We ran HSE06 on rhombohedral GaN<sub>5</sub>NaScZr<sub>2</sub> [R3m, rhombohedral] and found that its calculated energy gap is 1.3 eV.
When triclinic CoPd<sub>5</sub>Si<sub>2</sub> [P-1, triclinic] is calculated with r2SCAN, the calculated energy gap is 0.0 eV.
We ran r2SCAN+rVV10 on trigonal InSbSi<sub>38</sub>Sn<sub>36</sub> [P3, trigonal] (non-spin-polarized) and found that its calculated energy gap is 0.0 eV.
We ran r2SCAN+rVV10 on monoclinic ClO<sub>4</sub>PSn<sub>2</sub> [P2<sub>1</sub>, monoclinic] and found that its calculated energy gap is 3.6 eV.
When YAu4P2F [Pm] is calculated with r2SCAN+rVV10, the calculated energy gap is 0.0 eV.
We ran r2SCAN+U on LiNiVO4 [C2/c] and found that its calculated energy gap is 2.9 eV.
We ran r2SCAN on trigonal Mo<sub>2</sub>O<sub>5</sub>Zn [P3m1, trigonal] and found that its calculated energy gap is 0.1 eV.
We ran r2SCAN on Ti3Si4 [Cmcm] and found that its calculated energy gap is 0.0 eV.